Calculated properties

crystal, symmetry, theory, result
Al3GaPAsSb2, Amm2, TM, harmonic mean of the directional hole effective masses 0.200 m₀
Bi2S2Se, Immm, GGA-PBEsol, harmonic mean of the directional hole effective masses 0.222 m₀; arithmetic mean of the Voigt and Reuss shear moduli 12.59 GPa; Hill Young's modulus E_H 34.16 GPa; Hill-averaged Poisson ratio 0.357; longitudinal wave velocity of the polycrystalline aggregate 2.988 km/s
Cs2KRbAgAuP2, P1, r²SCAN, harmonic mean of the directional hole effective masses 1.729 m₀; maximum zone-centre vibrational frequency of the computational cell 296.1 cm-1; energy relative to the composition-weighted average of Cs2KRbAu2P2 and Cs2KRbAg2P2 in their Pm forms -1.599 meV per atom
SnZn3Se2STe, Cm, PBEsol+D3, harmonic mean of the directional hole effective masses 0.622 m₀